Calculated properties

Within r2SCAN+rVV10, Co_3/TiN(111)-Ti (clean surface, Ti-terminated) (lowest-energy isomer identified, without surface reaction) (remark: this method missed its lab check; the slab's magnetism may be an artefact; its magnetic state differs between methods; the reference is hcp Co, though this method puts fcc lower) is found to have an excess energy per atom relative to the bulk metal of 0.44 eV.